Simulation summary

* SiGe (space group P2_1/m, monoclinic), +2.4% biaxial strain in the (001) plane: PBE longest distance from Si to its first shell of neighbours 2.477 Å, strain normal to the (001) plane -0.929 %
* CoRu2 (space group Fm-3m): optB86b-vdW (remark: doubtful: it includes the strain energy of another functional's geometry) formation energy 0.75 eV/atom
* CdZnO2 (space group P3m1, trigonal): r2SCAN shear modulus (Hill average) 24.86 GPa, Young's modulus (Hill average) 69.76 GPa, energy relative to the R3m structure -8.08 meV/atom, Poisson's ratio (Hill average) 0.403, longitudinal speed of sound in a polycrystal 4.948 km/s
* TaNbC2 (space group R-3m, rhombohedral), at 5 GPa: PET-OMat-S (machine-learned potential) enthalpy relative to the P-6m2 structure -234.4 meV/atom